DFT results

bare, unpassivated (001) surface of the monoclinic polymorph of HfO$_{2}$, C atom (bonded to H and 2 C, and to Hf of the surface; one of 2 alike) of intact adsorbed Ru(EtCp)2, coverage 0.95 × 10¹⁴ cm⁻²; r2SCAN ΔSCF on r2SCAN+rVV10 geometries (remark: not checked against measurements; the surface is metastable, as it has a lower form; partly dissociated, with a bond stretched by over 18%; a bond of the surface opens); core-level C 1s binding-energy shift (relative to C bonded to H, 2 C and Ru in gaseous Ru(EtCp)2, a mean over 2 such atoms): -0.02 eV; initial-state part of the C 1s shift (relative to C bonded to H, 2 C and Ru in gaseous Ru(EtCp)2, a mean over 2 such atoms): 1.11 eV; final-state (screening) part of the C 1s shift (relative to C bonded to H, 2 C and Ru in gaseous Ru(EtCp)2, a mean over 2 such atoms): -1.13 eV
α-cristobalite SiO2(101) with 4.9 single silanols per nm², C atom (bonded to 2 H, C and Al; C-C 1.54 Å, C-Al 1.95 Å) of intact adsorbed AlEt2Cl, coverage 0.61 per nm²; PBEsol ΔSCF on r2SCAN+rVV10 geometries (remark: not checked against measurements); core-level C 1s binding-energy shift (relative to C bonded to 2 H, C and Al in gaseous AlEt2Cl): -1.13 eV